Computed values

Pt4In, (100) film, about 9 Å thick ({310} on the underlying cubic axes), with Ni for the outermost Pt by TM (remark: doubtful) -> work function φ 4.64 eV
MgZn2-type ScTc2, (10-10) slab, t_film = 4.5 Å by PBEsol -> work function φ 3.78 eV
Au3GeSc4 in R-3m, (10-10) slab, t_film = 4.1 Å by PBEsol -> work function φ 3.48 eV
Nb2TiSe6, P substituting for Se (next to 1 Nb and 2 Ti) in a sheet, 1 in 18 by PBEsol -> work function φ 5.04 eV
AsAuLa in P3m1, (11-20) slab, t_film = 8.8 Å by HSE06 -> work function φ 4.16 eV
WMo3C4 in Pmn21, (100) surface, 4.3 Å film by PBEsol -> work function φ 4.37 eV
MgZnGa in C2/m, (110) surface, 11.1 Å film by LDA -> work function φ 4.53 eV
C6TaV5 in C2/m, (010) slab, t_film = 8.9 Å by r2SCAN -> work function φ 4.36 eV